Calculated properties

Formula	Space group	Case	experiment	Method	Remark	Calculated band gap [eV]
anti-CdCl2-type Cs2O	R-3m	(11-20) surface, 6.2 Å film	bulk Cs2O (R-3m): band gap 2.0 eV (approximate)	r2SCAN	-	1.1
Y5PdTe4	I4/m	(100) surface plane, 9.5-Å-thick slab	-	HSE06	-	0.0
Mg3HfTi2N6	C2/m	-	-	HSE12	-	1.8
TaTi2Nb3Pt2	C2	-	-	vdW-DF-C09	-	0.0
V4Mo	R-3m	(0001) surface, 8.7 Å film	-	PBEsol	-	0.0
CsErS2	R-3m	-	-	PBEsol	doubtful	0.2
IrSF	P3m1	sheet, 4 layers	-	MS2	doubtful: the gap is so narrow that the bands may be crossed or inverted	0.1
CrB-type YGe	-	(110) surface plane, 15.8-Å-thick slab	bulk YGe (Cmcm): band gap 0 eV (metallic, no gap)	HSE12s+SOC	-	0.0
ordered Zn0.5Cd0.5O2	P2_1/c	-	-	PBEsol+U	-	1.8
BaSrW2O8	I-4m2	-	-	r2SCAN	-	5.0
CsK2Br3	Immm	(010) surface plane, 3.4-Å-thick slab	-	PBEsol+D3(BJ)	-	4.2
scheelite RbReO4	-	(001) surface plane, 9.7-Å-thick slab	-	HSE06	-	6.0